r2SCAN+rVV10 run on substrate-free HfO2 film 5 cation layers thick, cut parallel to the (-111) plane of the monoclinic P21/c crystal, H2O adsorbed on both faces, 6 per 44 Å² on each (remark: not checked against measurements) finished: mean d(M–O_3c) at the surface = 2.11 angstrom, mean QTAIM charge of surface O with 3 nearest-neighbour cations = -1.31 e, mean d(M–O_4c) at the surface = 2.17 angstrom, mean QTAIM charge of surface O with 4 nearest-neighbour cations = -1.34 e, average M–OH bond length for surface OH coordinated to 1 cation = 2.14 angstrom, mean Bader charge of surface μ_1-OH = -0.69 e
r2SCAN+rVV10 run on a free-standing (101) film of 8 cation layers cut from tetragonal (P42/nmc) Hf0.5Zr0.5O2, indexed on a 3.6 × 3.6 × 5.2 Å cell, Hf and Zr in alternate planes, in-plane lattice relaxed, with areas as cut, bare (remark: not checked against measurements) finished: average bond length of 3-fold coordinated O at the surface with the lower vacuum level = 2.20 angstrom, mean Bader charge on O atoms coordinated by 3 cations on the lower-vacuum-level face = -1.34 e, average bond length of 4-fold coordinated O at the surface with the lower vacuum level = 2.19 angstrom, mean Bader charge on O atoms coordinated by 4 cations on the lower-vacuum-level face = -1.34 e
r2SCAN+rVV10 run on unsupported 5-cation-layer (111) slab cleaved from ferroelectric o-ZrO2 (Pca21), c-axis polarization, substitution of 2 F for one O on both sides of the slab (1 per side, cell area 46 Å²) (remark: not checked against measurements; it may have no barrier to the lower form; only metastable) finished: average metal–oxygen bond distance for O bonded to 3 cations at the negatively poled surface = 2.15 angstrom, average Bader charge of O bonded to 3 cations at the negative polar face = -1.32 e, average metal–oxygen bond distance for O bonded to 4 cations at the negatively poled surface = 2.22 angstrom, average Bader charge of O bonded to 4 cations at the negative polar face = -1.35 e